1. C2InTi3 MAX phase: PBEsol cell volume per atom 13 A^3/atom